First-principles data

formula  case  theory  remark  result
clean (111) facet of Cu  MoCl5 adsorbed on a full inhibitor layer of pyridine (bound by pyridine → C5H4N* + ½ H2; 4.7 per nm²), less one molecule per cell,, 1.48 nm² cell  r2SCAN+rVV10  -  shortest distance from the molecule's Mo to an inhibitor's C 2.66 Å; shortest distance from the molecule's Cl to the surface's Cu 2.36 Å; height of the precursor's Mo above the undisturbed layer's top heavy atom -0.1 Å; net Bader charge of the adsorbed molecule -1.45 e
excess fluorine atom in a-Ta2N  in one cell, at the highest saddle of the easiest endless path, with nearby atoms Ta 2.08, Ta 2.10, Ta 2.12, N 2.38, Ta 2.54 Å away  r2SCAN meta-GGA  a learned potential made the glass  Bader charge of F -0.82 e; rough partial volume of F 12.2 Å³; largest displacement of a host atom (one of Ta) 0.57 Å
aqueous [Sc(HO2)2(H2O)4]⁺  dodecahedral, singlet, ligand bound by 2 O and 2 OH, protonated at coordinated O ×2; ligand, in any protonation state: peroxide  ωB97M-V/SMD//B3LYP-D4 with 12 explicit outer waters  -  total intrinsic atomic orbital charge on the outer waters 0.43 e
the gas-phase dissociative ionization e⁻ + MoHF → MoH⁺ + F + 2 e⁻  -  ωB97M-V//ωB97X-D3(BJ)  not checked against measurements  thermochemical threshold energy at 0 K 12.57 eV
gaseous WCp  name: (cyclopentadienyl)tungsten  ωB97X-D3(BJ)  a ground state's spin is unsure; a structure keeps a stray imaginary mode  Hirshfeld charge on the W atom 0.13 e; Hirshfeld charge on the cyclopentadienyl ligand -0.14 e; Hirshfeld spin population on the W atom 2.71; Hirshfeld spin population on the cyclopentadienyl ligand 0.28
M-phase (P21/c) Hf0.5Zr0.5O2 (111) film with 5 layers of metal ions and vacuum on both sides  Hf and Zr in alternate planes, in-plane lattice relaxed, with areas as cut, bare  r2SCAN+rVV10  not checked against measurements  lower principal in-plane strain from the bulk's lattice (positive if tensile) -2.43 %; higher principal in-plane strain from the bulk's lattice (positive if tensile) 0.27 %; energy gained by relaxing the in-plane lattice 18.8 meV per cation
the gas-phase dissociative ionization e⁻ + SiH3(CH2Ph) → SiH2(CH2Ph) + H⁺ + 2 e⁻  -  PBE0-D3(BJ)//ωB97X-D3(BJ)  not checked against measurements  thermochemical threshold energy at 0 K 17.34 eV
low-density a-InGaZnO4 model with ρ = 5.24 g·cm⁻³  O atom (bonded to 1 In and 2 Ga; 3.45 Å from the defect) at an O vacancy holding one H (charge +1; as H on metal; the missing O was bonded to 2 Ga and 1 Zn; nearest metals Ga at 1.8 Å, Ga at 2.1 Å, Zn at 2.7 Å, In at 3.6 Å and In at 3.9 Å)  r2SCAN meta-GGA  not checked against measurements; a learned potential made the glass; without the cell's charged background, about 0.2 eV higher per unit of positive charge; with the core hole its sign may differ  initial-state O 1s binding-energy shift (relative to its element's mean in the defect-free film) 0.16 eV; initial-state O 1s binding-energy shift (relative to the same atom without the defect) 0.08 eV
amorphous phase of HfSiO4  reaction Hf-O + NH3 → Hf-NH2 + H-O of one molecule with one Hf-O bond, at one 2.07 Å bond picked as typical, with the attacked Hf bonded to 6 O, and the leaving O to 1 Si and 2 Hf at angles of 100° and 141° to the bond, before the molecule comes  r2SCAN+rVV10  a learned potential made the glass  Bader charge of the attacked Hf 2.69 e; Bader charge of the leaving O -1.43 e
O-substituted wurtzite Ga0.75Sc0.25N (anion-site fraction 6.25%) with compensating cation vacancies (cation-site fraction 2.08%)  stress-free, one quasi-random Ga35Sc12N45O3 cell, single domain  r2SCAN meta-GGA  not checked against measurements  piezoelectric constant e33 1.44 C/m²; piezoelectric constant e31 -0.56 C/m²; piezoelectric constant e15 -0.26 C/m²; piezoelectric constant e31,f of a clamped film -1.20 C/m²
Ge-Cl bond breaking in Ge(OH)3-Cl (etch species: OH⁻, solvent: water)  3 further explicit waters, etchant at 1 mol/L, associative path  ωB97M-V/SMD//B3LYP-D4  this method missed its lab check; in ωB97M-V/SMD it lies below a neighboring minimum, so is no barrier from that side  Gibbs energy of the first transition state relative to the separated reactants (Ge-O forms, 25 °C) 3.3 kJ/mol; Gibbs energy of the second transition state relative to the separated reactants (H transfer, 25 °C) 10.6 kJ/mol; Gibbs energy of the third transition state relative to the separated reactants (Ge-Cl breaks and 2 H transfers, 25 °C) 7.1 kJ/mol
gas-phase dissociative electron attachment e⁻ + GeH(NMe2) → GeH⁻ + NMe2  -  PBE0-D3(BJ)//ωB97X-D3(BJ)  not checked against measurements  thermochemical threshold energy at 0 K 2.01 eV
Si(OH)2F-NHSiH3 + HF reaction in water (Si–N bond breaking, silicon nitride cluster model)  3 further explicit waters, etchant at 1 mol/L, associative path  B3LYP-D4/C-PCM  this method missed its lab check; ωB97M-V's Si-N barriers are far below those from measured etch rates  Gibbs energy rise at 25 °C (between the two points that set ωB97M-V's barrier) 45.1 kJ/mol
bare Si0.5Ge0.5(100), with buckled dimers (p(2×2))  Si atom (in C3H9Si; bonded to 3 C, and to Ge of the surface) of reacted SiMe3Cl (split into C3H9Si (on Ge) and Cl (on Si)), coverage 0.82 per nm²  PBEsol ΔSCF on r2SCAN+rVV10 geometries  its lab check passed, but had no case like this; one random arrangement of the alloy; other products may be lower  core-level Si 2p3/2 binding energy (from the vacuum level of the adsorbate-free surface, calibrated to one measured line) 104.76 eV; core-level Si 2p3/2 binding-energy shift (relative to the substrate's own line) 0.47 eV
monoclinic Ga2O3  As_O, threefold (two tetrahedral Ga neighbors) O site, charge -1, As relaxed off the site, no free-carrier scattering, 1e20 defects/cm³, averaged over directions  HSE06 (partly with r2SCAN force constants) + T-matrix and Boltzmann transport  the same calculation in r2SCAN missed its lab check on dopants that give free carriers; the defect's scattering is probably a little low  lattice thermal conductivity at 200 K 18.1 W/(m K); lattice thermal conductivity at 400 K 9.47 W/(m K); lattice thermal conductivity at 600 K 6.59 W/(m K)
reaction Rh(Cp)* → Rh* + (Cp)* on Rh(111)  -  harmonic transition-state theory on optB88-vdW//rev-vdW-DF2  the same calculation in rev-vdW-DF2 missed its lab check on barriers; DFT didn't follow the whole path  log10 of the forward rate constant in s⁻¹ (200 °C) 4.1; log10 of the forward rate constant in s⁻¹ (300 °C) 5.4; log10 of the forward rate constant in s⁻¹ (400 °C) 6.3; log10 of the backward rate constant in s⁻¹ (300 °C, per site at unit coverages) 7.4
gaseous TeO3⁻  doublet, anion of: tellurium trioxide  ωB97X-D3(BJ)  -  zero-point energy 0.198 eV
adsorbed Cu cluster of size n = 4 on Co(0001)  unreacted with the surface  RPBE  the same calculation in r2SCAN+rVV10 missed its lab check  energy of the heaped or upright form less the flat-lying form 0.56 eV
SF4 precursor or reactant on a fluorinated monoclinic HfO2(-111) surface with 18.3 fluorine atoms per nm²  coverage 0.76 per nm², intact  r2SCAN+rVV10  partly dissociated, with a bond stretched by over 18%; the surface is metastable, as it has a lower form; at best metastable, as a reacted form is lower in r2SCAN+rVV10; a bond of the surface opens  deformation energy of the surface 0.84 eV; deformation energy of the adsorbate 1.03 eV; interaction energy of the deformed adsorbate and surface -2.88 eV; nonlocal dispersion term of the adsorption energy -0.30 eV; zero-point energy change on adsorption 0.04 eV; highest harmonic wavenumber of the adsorbate 899 cm-1
the reactant complex of the gas-phase abstraction Ru(EtCp)(dmpd) + H → Ru(CH3C(CH2)CHC(CH2)CH2)(EtCp) + H2  doublet; dmpd: 2,4-dimethylpentadienyl  PBE0-D3(BJ)//ωB97X-D3(BJ)  not checked against measurements  enthalpy at 298 K relative to the separated reactants -75.9 kJ/mol
clean (110) facet of W  reaction TaCl5 → TaCl4* + Cl* at a full inhibitor layer of butanethiol (bound by BuSH → C4H9* + S* + ½ H2; 2.7 per nm²), less one molecule per cell,, 1.48 nm² cell, gas at 10 Pa  transition-state theory on optB88-vdW//r2SCAN+rVV10  not checked against measurements; an unconfirmed saddle; the inhibitors move aside, over an unknown barrier; the product can fall back, so it assumes a further step that takes 1 s; with estimated vibrations  log10 of the net rate per site in s⁻¹, ignoring competing reactions (250 °C) -2.9; log10 of the net rate per site in s⁻¹, ignoring competing reactions (400 °C) -2.2; log10 of the net rate per site in s⁻¹, ignoring competing reactions (550 °C) -1.8
H⁻ + SiI2⁺ ion-pair channel of gas-phase SiHI2 under electron impact  -  PBE0-D3(BJ)//ωB97X-D3(BJ)  not checked against measurements  thermochemical threshold energy at 0 K 10.14 eV
interstitial N2 in amorphous In-Ga-O (In:Ga = 3:1)  at a site beside a void where it rests at charge 0 as an N2 molecule, with N bonded to no metal, and N bonded to no metal, Fermi level at the conduction band minimum, against N2 gas  HISS  a learned potential made the glass; not checked against measurements; without dispersion; one site in one model  formation energy (charge 0) 1.79 eV
clean (110) facet of Mo  reaction SiPh(OMe)3 → SiPh(OMe)2* + OMe* (SiPh(OMe)3 = trimethoxy(phenyl)silane), 1.12 nm² cell, gas at 10 Pa  transition-state theory on optB88-vdW//r2SCAN+rVV10  r2SCAN+rVV10 missed its lab check on sticking probabilities; crowded by its periodic images  Arrhenius activation energy of the reaction from the adsorbed state (250 °C) 0.48 eV; log10 of the rate constant of the reaction from the adsorbed state in s⁻¹ (250 °C) 7.6; log10 of the reverse rate constant in s⁻¹ (250 °C) 2.8; log10 of the forward rate per site in s⁻¹, ignoring the reverse reaction (250 °C) 4.2
B1 MgO  Fe_Mg, charge +1, 5 unpaired electrons  HSE06 (partly with r2SCAN force constants) + T-matrix  not checked against measurements; the defect's scattering is probably a little low; a weak resonance can come from the cell's size; leaves out scattering by the defect's spin or reorientation  resonant phonon-scattering frequency 6.0 THz
the gas-phase reaction Fe(C6H6)(dmbd) → Fe(dmbd) + C6H6  dmbd: 2,3-dimethylbutadiene  ωB97M-V//PBE0-D3(BJ)  not checked against measurements; unsure, as CCSD(T) disagrees  bond dissociation enthalpy at 298 K 183.1 kJ/mol; Gibbs energy of reaction at 298 K and 1 bar 120 kJ/mol; Gibbs energy of reaction at 500 K and 1 bar 76 kJ/mol; Gibbs energy of reaction at 700 K and 1 bar 34 kJ/mol
W on Al's site in a stack of amorphous Al2O3 between W(110) electrodes with 6.2 more O per nm²  2.4 Å from the electrode's outer plane at interface 1, at a site bonded to 4 O, 8.8×10¹³ per cm²  LAK  one site in one model; includes another atom's leaving its site  number of Bader electrons that the electrode gains from the defect 0.39; Bader charge of the W atom 1.99 e
V_O in a-In-Ga-Zn-O (In:Ga:Zn = 2:1:3)  mean over 4 sites with 3 In + 1 Zn around the O site  HSE06 hybrid DFT  a learned potential made the glass; probably too shallow; leaves out levels buried in the valence band; some of its traps are shallow in r2SCAN, and may ionise in a larger cell  filled Kohn-Sham defect level relative to the conduction band minimum (charge 0) -0.72 eV
the reaction Mo(HCl)(NH)Cl4* → Mo(NH)Cl4* + HCl* on Mo/N-terminated β-Mo2N(001)  -  harmonic transition-state theory on optB88-vdW//rev-vdW-DF2  the same calculation in rev-vdW-DF2 missed its lab check on barriers  log10 of the forward rate constant in s⁻¹ (200 °C) 6.2; log10 of the forward rate constant in s⁻¹ (300 °C) 7.3; log10 of the forward rate constant in s⁻¹ (400 °C) 8.0; log10 of the backward rate constant in s⁻¹ (300 °C, per site at unit coverages) -5.9
amorphous Si3N4 surface with 4.3 NH2 nm⁻² and 4.3 NH nm⁻²  dicarbonyl(methylcyclopentadienyl)(nitrosyl)molybdenum adsorbed on a full inhibitor layer of acetic acid (bound by AcOH + NH2* → C2H3O2* + NH3; 4.3 per nm²), less one molecule per cell,, 1.16 nm² cell  HSE06-D3(BJ)//r2SCAN+rVV10  not checked against measurements; one patch of a glass that a learned potential made; the slab has a lower form  molecular adsorption energy (negative if bound) -0.90 eV
tBuNH2 adsorbed on bare Ge(100), with buckled dimers (p(2×2))  coverage 0.78 per nm², intact  HSE06-D3//r2SCAN+rVV10  the same calculation in r2SCAN+rVV10 missed its lab check  adsorption energy (negative if bound) -1.59 eV
water-induced Ge–H bond rupture in Ge(SiH3)(OH)2–H, a cluster model for SiGe, in aqueous solution  3 further explicit waters, in pure water, associative path  ωB97M-V/C-PCM//B3LYP-D4  this method missed its lab check  Gibbs energy of the reactant complex relative to the separated reactants (25 °C) 9.4 kJ/mol; Gibbs energy of the intermediate relative to the separated reactants (adduct, 25 °C) 100.8 kJ/mol; Gibbs energy of the second transition state relative to the separated reactants (Ge-H breaks and H transfer, 25 °C) 141.1 kJ/mol; Gibbs energy of the product complex relative to the separated reactants (25 °C) -13.9 kJ/mol